## Mo2ReSnS8 (Pm)
DFT (r2SCAN) results
remark: doubtful: it includes the strain energy of another functional's geometry
relative energy vs. the Pmm2 ordering with 57% heteroatomic pairs: -7.438 meV atom⁻¹

## Mg3 S2 Se1 Te1 Zn1 (Fmm2, orthorhombic)
MS-PBEl results
remark: doubtful: it includes the strain energy of another functional's geometry
relative energy vs. the Pmm2 ordering with 57% heteroatomic pairs: -12.60 meV atom⁻¹

## Re1 S8 Ti1 V2 (Pm, monoclinic)
BEEF-vdW results
remark: doubtful: it includes the strain energy of another functional's geometry
relative energy vs. the Pmm2 ordering with 57% heteroatomic pairs: 5.997 meV atom⁻¹